{"formula": "bare NiSi(010), in the setting Pnma, whose b is the shortest axis", "case": "surface Ni atom (bonded to 4 Si, and to C and Zn of the adsorbate; 0.2 Å above the adsorbate-free surface's top heavy atom) beside reacted ZnEt2 (split into C2H5Zn (on Ni and Si) and C2H5 (on Si)), coverage 0.44 per nm²", "xc": "r2SCAN on r2SCAN+rVV10 geometries", "remark": "the thin slab distorts; the surface is metastable, as it has a lower form; other products may be lower", "net Bader charge of the nickel atom in the ground state [e]": -0.33, "atoms-in-molecules (AIM) charge on Ni with the core vacancy present and its charge counted [e]": 0.03}
{"formula": "one Ni atom on free-standing monolayer 1H-MoS2 with one S vacancy in the top face, under 2% biaxial tensile strain", "case": "where it lands from above", "xc": "r2SCAN+rVV10", "Bader partial charge of nickel [e]": -0.01, "Hirshfeld spin population of Ni, N↑ − N↓ [Bohr magnetons]": 0.00, "M_tot [Bohr magnetons]": 0, "nearest-neighbour Ni–Mo distance [Å]": 2.49}
{"formula": "RuAl", "sg": "Pm-3m", "case": "Ni on Al's site at the top of the slip by [001] on (110)", "xc": "r2SCAN meta-GGA", "remark": "this method probably overstates the magnetism", "QTAIM charge of Ni in the site adjacent to the fault plane [e]": 0.02, "dNN(Ni), site closest to fault plane [Å]": 2.408, "QTAIM charge of Ni at a site remote from the fault [e]": 0.06, "distance between Ni and its closest neighboring atom, far from the fault [Å]": 2.54}
{"formula": "CMo2", "sg": "Pbcn, orthorhombic", "case": "nickel diffusing interstitially, axes a < c < b", "xc": "r2SCAN meta-GGA", "QTAIM (Bader) net atomic charge of Ni at the saddle point [e]": -0.07, "Ni magnetic moment at the saddle point [Bohr magnetons]": 0.0, "relaxation volume ΔV_rel at the transition state [Å^3]": 13.7, "shortest Ni-C interatomic distance at the saddle point [Å]": 1.99, "shortest Ni-Mo interatomic distance at the saddle point [Å]": 2.22}
{"formula": "N2TaTi", "sg": "I4_1/amd, tetragonal", "case": "V_N-mediated Ni_N diffusion, an ordered alloy", "xc": "r2SCAN meta-GGA", "QTAIM (Bader) net atomic charge of Ni at the saddle point [e]": -1.53, "Ni magnetic moment at the saddle point [Bohr magnetons]": 0.0, "relaxation volume ΔV_rel at the transition state [Å^3]": 11.8, "shortest Ni-Ti interatomic distance at the saddle point [Å]": 2.23, "shortest Ni-Ta interatomic distance at the saddle point [Å]": 2.29}
{"formula": "bare (110) face of NiAl", "case": "surface Ni atom (bonded to 6 Al and 3 Ni, and to 2 C of the adsorbate; level with the adsorbate-free surface's top heavy atom) beside intact adsorbed thiophene, coverage 1.08 per nm²", "xc": "r2SCAN on r2SCAN+rVV10 geometries", "net Bader charge of the nickel atom in the ground state [e]": -1.19, "atoms-in-molecules (AIM) charge on Ni with the core vacancy present and its charge counted [e]": -0.58}
{"formula": "excess Ni atom in non-crystalline SiO2", "case": "charge +1, mean over cells", "xc": "r2SCAN meta-GGA", "remark": "a learned potential made the glass", "Bader charge of Ni at the start of migration [e]": 0.76, "initial-state total magnetic moment for migration [Bohr magnetons]": 1, "first-neighbor distance of Ni at the starting point of the migration path [Å]": 2.03, "E_strain of the glass (initial state of migration) [eV]": 0.58}
{"formula": "an extra Ni atom in amorphous Al2O3", "case": "charge 0, mean over cells", "xc": "r2SCAN meta-GGA", "remark": "a learned potential made the glass", "Bader charge of Ni at the start of migration [e]": -0.03, "initial-state total magnetic moment for migration [Bohr magnetons]": 0, "first-neighbor distance of Ni at the starting point of the migration path [Å]": 1.86, "E_strain of the glass (initial state of migration) [eV]": 0.77}